First-principles data

monoclinic PbKCsO3 (space group P21/m, No. 11) by SevenNet-0 (machine-learned potential) (remark: doubtful: the cell and its end members may not have kept one structure) → energy of mixing from Cs2PbO3 and K2PbO3 in the Cmcm structure -24.82 meV/atom